Calculated properties

*RuOF$_{4}$ + *Si → *RuOF$_{3}$ + *SiF on Ru(0001) by harmonic transition-state theory on rev-vdW-DF2 (remark: this method missed its lab check on barriers) => log10(k$_{f}$/s⁻¹) at 200 °C, per site at unit coverages 9.0, log10(k$_{f}$/s⁻¹) at 300 °C, per site at unit coverages 9.8, log10(k$_{f}$/s⁻¹) at 400 °C, per site at unit coverages 10.3, log10 of the reverse rate constant in s⁻¹ at 300 °C, per site at unit coverages -5.7